Computed values

- hafnium zirconate in Pmmn, orthorhombic: PBEsol maximum distance from Hf to its first-shell neighbors 2.065 Å